Calculated properties

With DFT (r2SCAN), we obtain for orthorhombic CrHS₂ (Pnma) a fully spin-polarised energy range at the top of the valence band of 0.43 eV and a spin splitting between the conduction band edges of 0.53 eV.
With r²SCAN+U, we obtain for rhombohedral Cs₂F₁₂Ni₃Pd (R3̄m) a fully spin-polarised energy range at the top of the valence band of 0.23 eV and a spin splitting between the conduction band edges of 0.02 eV.
Calculations on orthorhombic O₁₀P₂SrV₂ (Fdd2) with r²SCAN+U yield a fully spin-polarised energy range at the top of the valence band of 1.39 eV and a spin splitting between the conduction band edges of 0.83 eV.
Calculations on rhombohedral Cl₆KNa₂Pu (R3) with r²SCAN+U yield a fully spin-polarised energy range at the top of the valence band of 1.82 eV and a spin splitting between the conduction band edges of 1.69 eV.